Simulation summary

* reaction AlH2(hfac)* → AlH2* + hfac* on Al/Cu-terminated η2-CuAl(001) (axes b < c < a), hfac: hexafluoroacetylacetonate: RPBE//rev-vdW-DF2 (remark: only an estimate, as no saddle converged) activation energy from the adsorbed reactant 1.19 eV, apparent activation barrier, referenced to the gas-phase reactant -0.45 eV
* CoH(PF<sub>3</sub>)<sub>2</sub>* → Co(PF<sub>3</sub>)<sub>2</sub>* + H* on Co/Si-terminated CoSi<sub>2</sub>(110): harmonic transition-state theory on rev-vdW-DF2 (remark: this method missed its lab check on barriers) log10(k<sub>1</sub>/s⁻¹), forward step, T = 200 °C 9.8, log10(k<sub>1</sub>/s⁻¹), forward step, T = 300 °C 10.4, log10(k<sub>1</sub>/s⁻¹), forward step, T = 400 °C 10.9, log10 of the reverse rate constant in s⁻¹ at 300 °C, per site at unit coverages 11.2